Computed values

When Cd4PTe2Br [Pmm2] is calculated with DFT-PBE, the ΔE_f is -0.41 eV per atom.